DFT results

According to r²SCAN, a Zn atom (bonded to 5 O; to 4 O without the defect; 3.43 Å from the defect) at an O vacancy holding two H (charge +2; as one H on metal and a hydroxyl; the missing O was bonded to 1 In and 2 Ga; nearest metals Ga at 1.9 Å, Ga at 2.1 Å, In at 2.3 Å, Zn at 2.9 Å and Zn at 3.1 Å) in non-crystalline InGaZnO4 (remark: such values missed their lab check; a learned potential made the glass; includes a lasting rearrangement of the glass) has a ⁶⁷Zn quadrupolar coupling constant C_Q of 5.7 MHz and an electric field gradient asymmetry parameter of 0.40.